MS-PBEl run on CoNi2InSb [P-6m2], mercury incorporated on the indium sublattice (HgIn), substituted fraction x = 1/6 (remark: doubtful: the cells may be in different spin or electronic states, so their differences needn't come from the stated change) finished: DOS near E_F (about ±0.4 eV) = 0.806 states/eV per atom
SevenNet-0 (machine-learned potential) run on NdBiSbO4I [I4/mmm] finished: v_t (polycrystal) = 1.845 km/s, Debye temperature from elastic wave velocities = 229.8 K
LDA run on MnS6F2 [C2/m], isolated sheet, 2-layer stack (remark: not the ground state) finished: cleaving energy = 0.4 J m-2
vdW-DF3-opt2 run on BaSO4 [Pnma], (001) surface, 7.1 Å film finished: conduction band minimum below the vacuum level = 2.0 eV
OFR2 run on ZrCrNi4 [F-43m], Ta substituting for Zr, 1 in 4 (remark: not the ground state) finished: DOS near E_F (about ±0.4 eV) = 0.958 states/eV per atom, spin polarization around the Fermi energy = 4.40 %, net spin magnetisation per cell = 18.76 μB, largest atomic spin magnetic moment = 3.354 μB
EAM (force field) run on Ni3CuAl2 [Cmmm] (remark: doubtful: it relaxed to a cell whose proportions differ from the given one's by over 8%; without LO-TO splitting) finished: highest optical phonon frequency at Γ = 302 cm⁻¹
GW (G0W0 from r2SCAN) run on Mg2CuAlSe4 [I-42m], zinc incorporated on the magnesium sublattice (ZnMg), substituted fraction x = 1/8 finished: theoretical largest spacing between adjacent energy levels near the Fermi level = 2.336 eV, theoretical energy of the lowest unoccupied state relative to the highest occupied state = 2.336 eV
r2SCAN+D3(BJ) run on Hf2TaSe6 [R-3] finished: V/N = 24 Å³ per atom
PBEsol+DMFT run on PdNi2(0001) slab [P-3m1], t_film = 12.4 Å finished: theoretical energy gap = 0.0 eV
r2SCAN+rVV10 run on Cd3Zn3S2Se4 [Pm], tellurium incorporated on the sulfur sublattice (TeS) (next to 2 Cd and 2 Zn), substituted fraction x = 1/4 finished: energy of substitution = 1.2 eV
r²SCAN run on Co2AgCu [R3m], (11-20) surface, 6.5 Å film finished: average nearest-neighbor distance ⟨d_NN⟩ = 2.424 angstrom, slab thickness between the outermost nuclei = 5.863 angstrom, shortest interatomic distance = 2.276 angstrom
PET-OMat-S (machine-learned potential) run on hexagonal Laves phase Be2W, chromium incorporated on the tungsten sublattice (CrW), substituted fraction x = 1/12 finished: energy of substitution = 0.5 eV